(151) intermetallic Er$_{2}$NiSn$_{6}$ surface (space group Cmmm, orthorhombic), nonmagnetic calculation
functional: r2SCAN
surface energy per unit area: 0.9 J/m2

intermetallic Co$_{2}$Ru (space group Fd-3m, cubic)
functional: r2SCAN
enthalpy of formation: 0.1 eV/atom